Formula	System	Functional	Result
first intermediate in the aqueous oxidation of the Ge-Te bond of GeH2(OH)-TeGeH3 (a cluster model of GeTe) by H2O2	3 further explicit waters, etchant at 1 mol/L, multistep oxidation; at this point: with the bond whole after the oxidant has split	ωB97M-V/SMD//B3LYP-D4	Ge-Te WBO (bond to leaving group) 0.80; IAO charge on the central Ge atom 0.82 e; IAO-derived partial atomic charge on the Te being displaced 0.85 e
transition state in the aqueous cleavage of the Ge-Te bond of GeH2(OH)-TeGeH3 (a cluster model of GeTe) by OH⁻	3 further explicit waters, etchant at 1 mol/L, direct path with no adduct; at this point: Ge-O forms and Ge-Te breaks	ωB97M-V/SMD//B3LYP-D4	Ge-Te WBO (bond to leaving group) 0.90; IAO charge on the central Ge atom 0.78 e; IAO-derived partial atomic charge on the Te being displaced -0.28 e; Ge-O WBO (bond being formed) 0.13